First-principles data

Calculations on Fe4Pt5 in I4/mmm, #139 with r²SCAN yield a DOS within ~0.2 eV of E_F of 0.802 states/eV per atom, a spin polarisation of the electronic states near the Fermi level of -55.11 % and a max. atomic spin moment m_s of 3.340 Bohr magnetons. With optB88-vdW, we obtain for MgPt2ScY in I-4m2, #119 a DOS within ~0.2 eV of E_F of 0.718 states/eV per atom. Calculations on As9Ba4P3 in P1, #1 with PET-MAD-S 1.6 (machine-learned potential) yield a transverse sound velocity v_t of the polycrystalline aggregate of 1.858 km s⁻¹ and a Debye characteristic temperature from elastic data of 203.1 K. Calculations on NbSSe3W in P3m1, #156 (+1.6% biaxial strain in the (0001) plane) with r2SCAN+D3(BJ) yield a unit-cell edge length a of 3.401 Å, a unit-cell parameter c of 12.69 Å, a volumetric mass density of 7.132 g/cc, an average nearest-neighbour interatomic distance of 2.532 Å, a shortest center-to-vertex distance in the Nb coordination polyhedron of 2.471 Å and a maximum distance from Nb to its first-shell neighbors of 2.601 Å. With HSEsol, we obtain for Ni4Au in R-3m (remark: doubtful: the cell isn't fully relaxed) a DOS within ~0.2 eV of E_F of 0.449 states/eV per atom, a spin polarisation of the electronic states near the Fermi level of -53.73 % and a max. atomic spin moment m_s of 1.012 Bohr magnetons. Calculations on AgBSe2 in I-42d with HSE06 yield a hole effective mass m_h* harmonically averaged over directions of 0.366 mₑ. With HISS, we obtain for Al3As4BiGa2 in R3m, #160 a calculated bandgap energy of 0.42 eV. With PET-OMat-S (machine-learned potential), we obtain for CaCuGaY in F-43m, #216 a Voigt–Reuss–Hill shear modulus of 28.78 GPa, a Young's modulus (Voigt–Reuss–Hill average) of 73.30 GPa, an elastic modulus C11 of 78.60 GPa, an elastic modulus C12 of 41.66 GPa, an elastic modulus C44 of 38.74 GPa and a polycrystalline Poisson's ratio ν (Hill average) of 0.274.